Simulation summary

bare α-Al2O3(1-102), ordered monolayer of the thiol C18H38S (R-SH → RS* + H*, R = octadecyl, H* on a surface anion)
functional: optB88-vdW on rev-vdW-DF2 geometries
remark: this kind of calculation missed its lab check
packing density with the lowest energy per molecule (out of 2.74 and 4.11): 4.11 molecules/nm²

ZrO2(-111) (monoclinic, clean surface), ordered monolayer of the carboxylic acid C7HF5O2 (R-COOH → RCOO* + H*, R = pentafluorophenyl, H* on a surface anion)
functional: BEEF-vdW on rev-vdW-DF2 geometries
remark: this kind of calculation missed its lab check
packing density with the lowest energy per molecule (out of 2.25 and 3.38): 2.25 molecules/nm²